{"formula": "CuGaTi2O6", "sg": "R3, no. 146", "case": "+1.6% uniaxial strain along [1-100]", "xc": "PBE", "volume [Å³ per atom]": 11}
{"formula": "CsCl-type LaCd", "xc": "SevenNet-0 (machine-learned potential)", "shear modulus (Hill average) [GPa]": 7.19, "Young's modulus (Hill average) [GPa]": 20.44, "elastic constant C11 [GPa]": 47.17, "elastic constant C12 [GPa]": 42.14, "elastic constant C44 [GPa]": 14.01, "Poisson's ratio (Hill average)": 0.422}